Calculated properties

wurtzite cadmium monoxide (space group P6₃mc, No. 186) by HISS => computed Eg (direct) 1.875 eV; vs expt.: CdO (Fm-3m): smallest direct gap = 2.22 eV (polycrystal, optical, degenerate n-type, annealed at 800 C, Burstein-shifted, photocurrent spectroscopy)